Calculated properties

| crystal | space group | method | result |
|---|---|---|---|
| rhombohedral Sr2Zn7 | R-3m, #166 | r2SCAN | phonon-limited resistivity at 300 K along the best direction 35.10 μΩ cm |
| cubic FeNi7 | Fm-3m, #225 | PBEsol | phonon-limited resistivity at 300 K along the best direction 2.03 μΩ cm; mean spin polarisation of a current that phonons alone scatter 87 %; size of the mean spin polarisation of a current that phonons alone scatter 87 %; largest spin polarisation along any direction of a current that phonons alone scatter 87 % |